CuSm₂RbS₄ (space group Cmcm), wavelength: 225 / HSE06 hybrid DFT / refractive index at 225 nm on HSE06's bands: 2.30 / birefringence at 225 nm on HSE06's bands: 0.384